[r²SCAN] Co [#225], pair of oxygen interstitials, periodic simulation cell of 108 sites: O-O distance (in the most stable configuration found) = 2.46 Å